First-principles data

PBEsol run on Zn2BaSi2 (I4/mmm) finished: atomic volume = 20 A^3/atom
r2SCAN run on spinel MgV2O4 (Fd-3m), Ru substituting for Mg, 1 in 4 (remark: not the ground state) finished: spin polarisation near the Fermi level = 86.85 %, total magnetization of the cell = 18 μ_B, max. atomic spin moment ms = 1.664 μ_B
r2SCAN run on NiFe8Y3 (R-3m) finished: DOS near EF (about ±0.4 eV) = 0.670 states/eV per atom, spin polarisation near the Fermi level = -47.68 %, max. atomic spin moment ms = 2.707 μ_B
HSE06 run on Sn2Zn3Au2 (P6_3/mmc), In replacing Sn (In_Sn), site fraction 1/12 finished: DOS near EF (about ±0.4 eV) = 0.279 states/eV per atom
r2SCAN0 run on ReSTe (I-4m2) finished: computed largest eigenvalue gap in the neighborhood of the Fermi level = 1.332 eV, computed electronic gap between occupied and empty levels = 1.332 eV
HSE06 run on GaIr3La2 (R-3m), Pd replacing Ir (Pd_Ir), site fraction 1/12 finished: DOS near EF (about ±0.4 eV) = 0.386 states/eV per atom
r2SCAN run on Al5GaAs4Sb2 (P3m1), neutral Sb vacancy (V_Sb) (site 1 of 2), 48-atom supercell, referenced to the pure elements (remark: doubtful) finished: E_form = 3.2 eV
rVV10 run on cinnabar-type HgSe (P3221), Sn substituting for Hg, 1 in 12 finished: computed largest eigenvalue gap in the neighborhood of the Fermi level = 0.203 eV, computed electronic gap between occupied and empty levels = 0.203 eV; vs expt.: undoped HgSe (F-43m): band gap = 0.0 eV (zero-gap material)
PET-OMAD-S (machine-learned potential) run on In2Pd4LaMg (R-3m) finished: G_VRH = 22.88 GPa, Young's modulus (Voigt–Reuss–Hill average) = 63.40 GPa, C11 = 146.2 GPa, C12 = 92.90 GPa, C13 = 70.67 GPa, C33 = 99.94 GPa
LMBJ run on Ti4N4SO (Cm) (remark: doubtful) finished: direction-averaged hole mass mh (harmonic mean) = 3.753 m_0
HSE03 run on (100) Ga3In2AsSb4 surface (Imm2), d_slab = 6.6 Å finished: computed energy gap = 0.3 eV
LDA run on Cu3Au-type SnPd3, Mg replacing Sn (Mg_Sn), site fraction 1/8 finished: computed electronic gap between occupied and empty levels = 0.000 eV
SOGGA run on Sr3InAlSi2 (Imm2), (010) surface, 11.9 Å film finished: electron work function = 3.3 eV
HSE12s run on CsRbPuO2Br4 (Cm) finished: computed energy gap = 2.4 eV
HSE06 run on avogadrite (KBF4), (010) surface plane, d_slab = 8.2 Å finished: surface formation energy = 0.2 J/m2
MACE-MPA-0 (machine-learned potential) run on (010) AlNi2P surface (P2_1/c), d_slab = 8.2 Å finished: surface formation energy = 1.5 J/m2
PET-OMAD-S (machine-learned potential) run on CuBaAs (I4_1md), P replacing As (P_As), site fraction 1/10 finished: substitution energy = 0.0 eV
PBEsol run on (100) IrTiSc surface (Pnma), d_slab = 9.7 Å finished: DOS near EF (about ±0.2 eV) = 1.153 states/eV per atom
r2SCAN run on Al3Ru4B2 (P4/mmm) finished: DOS near EF (about ±0.4 eV) = 0.255 states/eV per atom
LDA run on Ti2NbMo3 (C2), Cr substituting for Mo (next to 6 Mo, 4 Nb and 4 Ti), 1 in 12 (remark: doubtful: it includes the strain energy of another functional's geometry) finished: substitution energy = 0.5 eV
PET-OMat-S (machine-learned potential) run on CaCoO2 (Cmmm) finished: atomic volume = 12 A^3/atom
r2SCAN run on Al4Ir5Hf (P4/mmm), Ag replacing Ir (Ag_Ir) (13-fold site), site fraction 1/20 finished: substitution energy = 2.3 eV
r2SCAN+SOC run on IrPt (P4/nmm), (100) surface, 9.6 Å film finished: surface formation energy = 2.6 J/m2
PBEsol run on Al3GaPSb3 (R3m), neutral Ga vacancy (V_Ga), 32-site supercell finished: DOS near EF (about ±0.4 eV) = 0.291 states/eV per atom
HSE06 run on AlZn3Sr2 (P-6m2) (remark: doubtful: it includes the strain energy of another functional's geometry) finished: formation energy from the elements = -0.2 eV/atom
WC run on Na2Nb2Se3S (P3m1), (11-20) surface, 3.5 Å film (remark: doubtful: it includes the strain energy of another functional's geometry) finished: surface formation energy = 0.8 J/m2
HISS run on (110) Ti2La2O7 surface (C2/m), d_slab = 5.8 Å finished: IP = 7.6 eV
r2SCAN+rVV10 run on (010) Al6Co5Fe surface (Cmmm), d_slab = 6.0 Å finished: electron work function = 4.8 eV
MACE-MPA-0+D3(BJ) (machine-learned potential) run on ZrS2I2 (C2/m) finished: bulk modulus B0 = 18 GPa
PBEsol run on Ni5Pt4Ir (P4/mmm) finished: bulk modulus B0 = 263 GPa
HSE06 run on (10-10) AlFe3Sc2 surface (P6_3/mmc), d_slab = 8.6 Å (remark: doubtful: it includes the strain energy of another functional's geometry) finished: surface formation energy = 1.6 J/m2
LDA run on GeSbTe3 (R3m), ultrathin sheet, 3-layer stack (remark: doubtful) finished: electron work function = 5.0 eV